First-principles data

4H-SiC (P63mc) at a substitutional In doping level of 7.6×10²⁰/cm³ (1.56% of Si lattice sites), periodic array of neutral dopants, site beside 4 C (hexagonal), at the undoped r2SCAN lattice, site symmetry 3m, no spin-orbit coupling
functional: HSE06 on r2SCAN geometries
remark: not checked against measurements; another form is close in energy, and other methods may prefer it; its carriers are neither clearly free nor bound; the valence band edge is ill-defined
calculated mean energy of the minority-spin in-gap impurity band above the valence band maximum: 0.30 eV
calculated lower edge of the minority-spin impurity band in the gap relative to the VBM: 0.28 eV
calculated top of the minority-spin in-gap impurity band relative to the VBM: 0.38 eV
in-gap impurity band (IB) occupancy for minority spin: 24 %
dopant (In) contribution to the spin-minority defect band in the gap: 12 %
weight on the first coordination shell of In of the minority-spin impurity band (IB) within the bandgap: 29 %

P-3m1 HfS₂ doped with 3.1×10^20 cm^-3 V on Hf sites (2.08% substitution), bulk layered crystal, periodic array of neutral dopants, at the undoped r2SCAN+rVV10 lattice, no spin-orbit coupling
functional: r2SCAN on r2SCAN+rVV10 geometries
remark: not checked against measurements
calculated mean energy of the minority-spin in-gap impurity band above the valence band maximum: 1.23 eV
calculated lower edge of the minority-spin impurity band in the gap relative to the VBM: 1.17 eV
calculated top of the minority-spin in-gap impurity band relative to the VBM: 1.29 eV
in-gap impurity band (IB) occupancy for minority spin: 0.0 %
dopant (V) contribution to the spin-minority defect band in the gap: 74 %
weight on the first coordination shell of V of the minority-spin impurity band (IB) within the bandgap: 9 %

Mg-doped 3C-SiC (F-43m) with 6.25% of the Si sites substituted (3.0×10²¹ cm⁻³), periodic array of neutral dopants, at the undoped r2SCAN lattice, no spin-orbit coupling
functional: TASK on r2SCAN geometries
remark: not checked against measurements; its carriers are neither clearly free nor bound; the valence band edge is ill-defined
calculated mean energy of the minority-spin in-gap impurity band above the valence band maximum: 0.46 eV
calculated lower edge of the minority-spin impurity band in the gap relative to the VBM: 0.28 eV
calculated top of the minority-spin in-gap impurity band relative to the VBM: 0.69 eV
in-gap impurity band (IB) occupancy for minority spin: 5 %
dopant (Mg) contribution to the spin-minority defect band in the gap: 5 %
weight on the first coordination shell of Mg of the minority-spin impurity band (IB) within the bandgap: 46 %